First-principles data

Compound	Symmetry	System	Functional	Remark	E_vac − E_CBM [eV]
CsZnBr3	C2/m	(001) surface, 11.6 Å film	r2SCAN	-	1.95
Cs2MgI4	I4/mmm	(100) surface, 11.6 Å film	HSE03	-	2.41
Ba2GeO2S2	P21/m	(010) surface, 15.3 Å film	r2SCAN+D3(BJ)	-	2.41
BeGeN₂(100)	Pna2₁	film thickness 12.9 Å	WC	-	3.95
In2PSb	Cm	(010) surface, 10.9 Å film	vdW-DF3-opt1	-	4.24
GeTe	-	2D form	LDA	-	4.09
GaAl₃PSb₃(112̄0)	R3m	film thickness 4.2 Å	LDA	-	3.89
Sn₃S₅Se	-	P substituting for S (P_S) (site 2 of 2) in a sheet, substituted fraction x = 1/20	HISS	doubtful	6.43
GaB₂P₂Sb(112̄0)	P3m1	film thickness 9.0 Å	PBEsol	-	4.62
MgZn₂Te₃(110)	C222₁	film thickness 11.8 Å	PBEsol	-	3.60
K₂HOBr(100)	P2₁/m	film thickness 12.6 Å	LDA	-	1.52
ZrTeHI	-	Sb substituting for Te (Sb_Te) in a sheet, substituted fraction x = 1/9	HSEsol	doubtful	3.90